crystal  symmetry  system  functional  remark  binding energy (positive if they attract) (Be_Ga(0) + Li_Ga(+1) → Be_Ga–Li_Ga(+1)) [eV]
beta-Ga₂O₃  C2/m  Li at the Ga position neighboring Be at the Ga position  HSE  the host may rearrange around Be_Ga–Li_Ga(+1)  0.67